Formula & Symmetry & Method & Result \\
\hline
Ag$_{5}$Se$_{2}$Cl & C2/m, No. 12 & QSGW & computed lowest direct band-gap energy E$_{dir}$ 2.835 eV \\
Ti$_{2}$Rh$_{2}$ZnGa & C2/m, No. 12 & r²SCAN & 589 nm reflectivity 52.68 %; absorption index k at 589 nm 3.026; refractive index at 193 nm 1.233; absorption index k at 193 nm 2.146 \\